First-principles data

We ran optB88-vdW//rev-vdW-DF2 on the reaction MoCp(CO)2(NO)* + O* → MoCp(CO)(NO)* + CO2* on Mo(111) (remark: the same calculation in rev-vdW-DF2 missed its lab check; a much lower path may exist; only an estimate, as no saddle converged) and found that its activation barrier from reactants adsorbed at infinite separation is 2.84 eV.
We ran RPBE//rev-vdW-DF2 on the reaction Ru(C2H5)Cp(CO)2* + H* → Ru(C2H5)(CO)2* + CpH* on Ru(10-15) (remark: only an estimate, as no saddle converged) and found that its activation barrier from reactants adsorbed at infinite separation is 1.31 eV.